Simulation summary

crystal  system  theory  remark  reaction energy per molecule relative to the uncoated surface and gas-phase molecules (negative = favorable) [eV]
pristine (110) facet of Mo  ordered monolayer of the alcohol C18H38O (R-OH → RO* + ½ H2, R = octadecyl), 4.09 molecules/nm², 2 per cell  optB88-vdW on rev-vdW-DF2 geometries  not checked against measurements  -3.80